formula & case & method & remark & result \\
\hline
a Ge vacancy near the interface of SiO2 on Si0.75Ge0.25(001) strained to Si & 6.1 Å into the Si0.75Ge0.25 from interface 2, at a site bonded to 1 Ge + 3 Si & TASK & one site in one model; one charge is only metastable; a nearby site is lower; a lower state of another sort isn't counted; the same calculation in HSE06 missed its lab check & E(+1/0) − E$_V$, with E$_V$ of Si$_{0.75}$Ge$_{0.25}$ -0.22 eV \\
N on Si's site near the interface of pseudomorphic Si0.75Ge0.25 on Si(001) & 7.2 Å from interface 1 on the Si side & TASK & one site in one model; the same calculation in HSE06 missed its lab check & E(0/-1) − E$_V$, with E$_V$ of Si$_{0.75}$Ge$_{0.25}$ 0.53 eV \\